Calculated properties

Task: estimate the PET-MAD-S 1.6 (machine-learned potential) result for VGe2 (I4/mmm) (+1.8% shear strain between [001] and [110]).
Answer: elastic strain energy 2.285 meV/atom and shear stress σ_s 2.871 GPa

Q: What does MACE-MPA-0 (machine-learned potential) give for Al3 Hf2 Ir3 Mg3 Ti1 (Imm2) (+1.5% isotropic strain within the (001) plane)?
A: The elastic strain energy is 2.571 meV/atom and the mean biaxial stress (tension positive) is 1.743 GPa.

Task: estimate the PET-OMat-S+D3(BJ) (machine-learned potential) result for ordered Cd0.75Zn0.25Te (Amm2) (+1.5% strain applied along the [100] axis).
Answer: elastic strain energy 0.844 meV/atom and uniaxial normal stress (compression negative) 0.547 GPa

Q: What does PET-OMat-S+D3(BJ) (machine-learned potential) give for I6 Sn1 Sr2 (C2/m) (+1.5% isotropic strain within the (001) plane)?
A: The elastic strain energy is 1.389 meV/atom and the mean biaxial stress (tension positive) is 0.325 GPa.

Task: estimate the DFT (r2SCAN) result for carborundum (Imm2) (+1.6% isotropic strain within the (100) plane).
Answer: elastic strain energy 9.303 meV/atom and mean biaxial stress (tension positive) 8.363 GPa

Q: What does DFT (r2SCAN) give for 4H-zinc monosulfide (P63mc) (+4.5% shear deformation between [1-100] and [11-20])?
A: The elastic strain energy is 4.293 meV/atom and the shear stress σ_s is 1.559 GPa.

Task: estimate the hybrid DFT (HSE06) result for Al1 As3 Ga4 Sb2 (R3m) (+2.4% biaxial strain in (10-10), no Poisson relaxation).
Answer: elastic strain energy 14.14 meV/atom and mean biaxial stress (tension positive) 3.420 GPa

Q: What does DFT (r2SCAN) give for wurtzite cadmium monosulfide (P63mc) (-1.5% strain applied along the [1-100] axis)?
A: The elastic strain energy is 0.850 meV/atom and the uniaxial normal stress (compression negative) is -0.697 GPa.

Task: estimate the DFT-PBEsol result for Ga2 S2 Se1 (Cc) (-3% biaxial strain in (001), no Poisson relaxation).
Answer: elastic strain energy 10.47 meV/atom and mean biaxial stress (tension positive) -2.787 GPa

Task: estimate the DFT-PBEsol result for Pd1 Sn1 Zr1 (F-43m) (+2% isotropic strain within the (111) plane).
Answer: elastic strain energy 11.81 meV/atom and mean biaxial stress (tension positive) 4.542 GPa

Q: What does DFT (r2SCAN) give for Cl5 Fr2 Nb1 Se1 (I4mm) (-1.5% strain applied along the [001] axis)?
A: The elastic strain energy is 0.295 meV/atom and the uniaxial normal stress (compression negative) is -0.179 GPa.

Q: What does PET-MAD-S 1.6+D3(BJ) (machine-learned potential) give for SrIn2O4 (Pnma) (+1.2% uniaxial strain along [001])?
A: The elastic strain energy is 1.115 meV/atom and the uniaxial normal stress (compression negative) is 2.250 GPa.

Task: estimate the PBEsol+U result for Ge1 O4 Ti1 (I-4m2) (-1.2% isotropic strain within the (110) plane).
Answer: elastic strain energy 2.690 meV/atom and mean biaxial stress (tension positive) -3.071 GPa

Q: What does GAM give for tetragonal BaO2 (I4/mmm) (-2% uniaxial strain along [100])?
A: The elastic strain energy is 2.399 meV/atom and the uniaxial normal stress (compression negative) is -2.036 GPa.

Task: estimate the LC-ωPBE result for As2 Au1 In3 Te2 (P-4m2) (+4.5% shear deformation between [110] and [001]).
Answer: elastic strain energy 6.873 meV/atom and shear stress σ_s 1.691 GPa

Task: estimate the SevenNet-l3i5 (machine-learned potential) result for In1 Lu2 O6 Sn3 (C2/m) (-1% isotropic strain within the (010) plane).
Answer: elastic strain energy 2.331 meV/atom and mean biaxial stress (tension positive) -2.350 GPa

Q: What does SevenNet-l3i5 (machine-learned potential) give for Co3 Si1 (Pm-3m) (+1.5% isotropic strain within the (111) plane)?
A: The elastic strain energy is 5.410 meV/atom and the mean biaxial stress (tension positive) is 5.326 GPa.

Task: estimate the TM result for Be3N2 (P63/mmc) (+2.4% biaxial strain in the (0001) plane).
Answer: elastic strain energy 13.14 meV/atom and mean biaxial stress (tension positive) 12.60 GPa

Task: estimate the SevenNet-l3i5 (machine-learned potential) result for Cd1 F6 Mg1 Rb2 (Fm-3m) (+0.75% isotropic strain within the (001) plane).
Answer: elastic strain energy 0.667 meV/atom and mean biaxial stress (tension positive) 0.881 GPa

Task: estimate the DFT (r2SCAN) result for Pb2HgSn3Se6 (C2/m) (-2% uniaxial strain along [010]).
Answer: elastic strain energy 1.866 meV/atom and uniaxial normal stress (compression negative) -0.958 GPa

Q: What does DFT-PBEsol give for Al3 O6 Y1 (R3) (+1.5% strain applied along the [0001] axis)?
A: The elastic strain energy is 1.830 meV/atom and the uniaxial normal stress (compression negative) is 4.068 GPa.

Task: estimate the DFT-PBEsol result for wurtzite aluminum monophosphide (P63mc) (-1.6% isotropic strain within the (0001) plane).
Answer: elastic strain energy 6.343 meV/atom and mean biaxial stress (tension positive) -3.152 GPa

Q: What does DFT-PBEsol give for enargite-type copper(I) tetrathiophosphate (+1.6% isotropic strain within the (001) plane)?
A: The elastic strain energy is 4.690 meV/atom and the mean biaxial stress (tension positive) is 2.754 GPa.

Task: estimate the PET-OMAD-S+D3(BJ) (machine-learned potential) result for As7 B1 Ga5 In1 (R3m) (+3% strain applied along the [0001] axis).
Answer: elastic strain energy 7.987 meV/atom and uniaxial normal stress (compression negative) 3.943 GPa

Q: What does DFT-PBEsol give for magnesium boronitride (P4/mmm) (-3% biaxial strain in (001), no Poisson relaxation)?
A: The elastic strain energy is 19.96 meV/atom and the mean biaxial stress (tension positive) is -10.66 GPa.

Task: estimate the mBEEF result for Cd1 Pb2 S2 Se1 (Cm) (+1% isotropic strain within the (001) plane).
Answer: elastic strain energy 0.724 meV/atom and mean biaxial stress (tension positive) 0.494 GPa

Q: What does PET-OMat-S (machine-learned potential) give for Au1 Ti1 Zr2 (P4/mmm) (-1.6% isotropic strain within the (100) plane)?
A: The elastic strain energy is 5.858 meV/atom and the mean biaxial stress (tension positive) is -2.898 GPa.

Task: estimate the DFT-PBEsol result for LT-zirconium(IV) molybdate (-0.8% isotropic strain within the (001) plane).
Answer: elastic strain energy 0.835 meV/atom and mean biaxial stress (tension positive) -0.926 GPa

Q: What does rVV10 give for ordered GaSe0.5S0.5 (R3m) (+0.5% strain applied along the [1-100] axis)?
A: The elastic strain energy is 0.158 meV/atom and the uniaxial normal stress (compression negative) is 0.421 GPa.

Task: estimate the optB88-vdW result for Al3 As1 Ga1 Sb3 (P3m1) (uniaxially strained by +2.4% along [0001], zero transverse strain).
Answer: elastic strain energy 5.628 meV/atom and uniaxial normal stress (compression negative) 2.501 GPa

Task: estimate the PET-OMAD-S (machine-learned potential) result for marcasite-type iron diselenide (+2% isotropic strain within the (010) plane).
Answer: elastic strain energy 11.52 meV/atom and mean biaxial stress (tension positive) 5.636 GPa

Task: estimate the SevenNet-l3i5 (machine-learned potential) result for CsAcF4 (P4/mmm) (+3% uniaxial strain along [001], other dimensions held).
Answer: elastic strain energy 3.789 meV/atom and uniaxial normal stress (compression negative) 1.801 GPa